Computed values

| compound | space group | system | theory | result | measured |
|---|---|---|---|---|---|
| LiH$_6$AsO$_6$ | No. 143 | - | DFT (PBEsol) | V/N 7 A^3/atom | - |
| BaFe2O4 | P-31m | transition: Néel | r²SCAN+U fit to orders, Monte Carlo | antiferromagnetic ordering temperature T_N by total-energy mapping 540 K | BaFe2O4 (orthorhombic, Cmc21): Néel temperature = 880 K |
| Pa$_2$ZrO$_5$S$_2$ | No. 156 | - | r²SCAN+rVV10 | V/N 17 A^3/atom | - |
| H$_6$Si$_2$O | No. 109 | - | DFT (PBE) | net magnetic moment μ 0.0 μB per atom | - |